Calculated properties

According to PET-OMat-S (machine-learned potential), Ga2NP in P3m1 (+1.5% uniaxial strain along [11-20]) has an elastic strain energy of 1.647 meV per atom and a stress along the uniaxial loading direction (positive for tension) of 2.158 GPa.
At the PET-OMAD-S (machine-learned potential) level, Ga4B3P7 in Cm (+1.5% uniaxial strain along [001]) shows an elastic strain energy of 2.392 meV per atom and a stress along the uniaxial loading direction (positive for tension) of 3.188 GPa.
At the optB88-vdW level, a two-dimensional crystal of HfNI (+1% biaxial strain in its plane) shows an elastic strain energy of 2.705 meV per atom and a mean in-plane 2D stress (positive = tensile) of 2.272 N/m.
At the PET-MAD-S 1.6 (machine-learned potential) level, Al4P3As in R3m (+4.5% shear strain between [0001] and [11-20]) shows an elastic strain energy of 5.215 meV per atom and a shearing stress of 1.789 GPa.
According to Stillinger-Weber (force field), ordered Cd0.5Hg0.5S in P3m1 (-3.6% biaxial strain in the (10-10) plane) has an elastic strain energy of 25.56 meV per atom and a mean biaxial stress (tension positive) of -4.686 GPa.
At the PBEsol level, La4CuAlO8 in C2/m (-1.2% biaxial strain in the (010) plane) shows an elastic strain energy of 2.881 meV per atom and a mean biaxial stress (tension positive) of -2.720 GPa.
According to rigid-ion Morse (force field), BaSrTi2O6 in P4/mmm (+1.5% uniaxial strain along [001], other dimensions held) has an elastic strain energy of 1.957 meV per atom and a stress along the uniaxial loading direction (positive for tension) of 3.285 GPa.
According to LDA, In6GaAs7 in R3m (+1% biaxial strain in the (0001) plane) has an elastic strain energy of 2.076 meV per atom and a mean biaxial stress (tension positive) of 1.209 GPa.
At the PBEsol level, Sn3STe2 in P-3m1 (+2% uniaxial strain along [0001], other dimensions held) shows an elastic strain energy of 2.435 meV per atom and a stress along the uniaxial loading direction (positive for tension) of 1.370 GPa.
According to SevenNet-0 (machine-learned potential), L10 TiGa in P4/mmm (+0.8% biaxial strain in the (001) plane) has an elastic strain energy of 0.713 meV per atom and a mean biaxial stress (tension positive) of 0.874 GPa.
At the PBE+D3(BJ) level, CrO3 in Ama2 (-1.2% biaxial strain in the (001) plane) shows an elastic strain energy of 1.090 meV per atom and a mean biaxial stress (tension positive) of -0.738 GPa.
At the PET-OMat-S (machine-learned potential) level, SnSi2O6 in C222 (+1% uniaxial strain along [010]) shows an elastic strain energy of 0.260 meV per atom and a stress along the uniaxial loading direction (positive for tension) of 0.505 GPa.
At the PET-OMat-S (machine-learned potential) level, NbMoPt6 in P-6m2 (+1% uniaxial strain along [0001]) shows an elastic strain energy of 1.400 meV per atom and a stress along the uniaxial loading direction (positive for tension) of 2.808 GPa.
At the r²SCAN level, a sheet of BiSbSe3 (+2% biaxial strain in its plane) shows an elastic strain energy of 6.356 meV per atom and a mean in-plane 2D stress (positive = tensile) of 1.764 N/m.
At the PBE level, Ru5Rh in P-3m1 (+2.4% biaxial strain in the (0001) plane, other dimensions held) shows an elastic strain energy of 31.95 meV per atom, a mean biaxial stress (tension positive) of 14.86 GPa and an electronic density of states near the Fermi level (within about 0.4 eV) of 1.013 states/eV per atom.
According to PET-MAD-S 1.6 (machine-learned potential), Y2PCl3 in P4/mmm (-4.5% biaxial strain in the (100) plane) has an elastic strain energy of 66.31 meV per atom and a mean biaxial stress (tension positive) of -9.761 GPa.
According to PBE, ordered In0.5Al0.5P in P-4m2 (+2% uniaxial strain along [001], other dimensions held) has an elastic strain energy of 3.035 meV per atom and a stress along the uniaxial loading direction (positive for tension) of 2.014 GPa.
According to SevenNet-0 (machine-learned potential), BaSrRu2O6 in Fm-3m (-1.5% biaxial strain in the (111) plane) has an elastic strain energy of 4.513 meV per atom and a mean biaxial stress (tension positive) of -3.754 GPa.
According to SevenNet-0 (machine-learned potential), SnPb2SeTe2 in P-3m1 (-1.2% uniaxial strain along [11-20]) has an elastic strain energy of 0.605 meV per atom and a stress along the uniaxial loading direction (positive for tension) of -0.451 GPa.
At the PET-OMat-S+D3(BJ) (machine-learned potential) level, K4OI2 in I4/mmm (+2% biaxial strain in the (100) plane) shows an elastic strain energy of 3.159 meV per atom and a mean biaxial stress (tension positive) of 0.698 GPa.
According to PBE, InGaMgO4 in R3m (+1.2% shear strain between [1-100] and [0001]) has an elastic strain energy of 0.173 meV per atom and a shearing stress of 0.699 GPa.
At the rigid-ion Morse (force field) level, ordered Ge0.5Si0.5O2 in P321 (-1% biaxial strain in the (0001) plane) shows an elastic strain energy of 1.448 meV per atom and a mean biaxial stress (tension positive) of -1.349 GPa.
At the PBE level, o-HfO2 in Pca2_1 (+1% uniaxial strain along [100], other dimensions held) shows an elastic strain energy of 0.982 meV per atom and a stress along the uniaxial loading direction (positive for tension) of 3.148 GPa.
According to rigid-ion Morse (force field), TiSi3O8 in P3m1 (-1.2% uniaxial strain along [1-100]) has an elastic strain energy of -7.795 meV per atom and a stress along the uniaxial loading direction (positive for tension) of 1.824 GPa.